When VS2 in R3m is calculated with PBEsol+DMFT, the largest lasting moment of a d shell in the paramagnet is 0.459 μB, the largest instantaneous moment of a d shell is 1.803 μB and the mass enhancement of the quasiparticles is 1.483.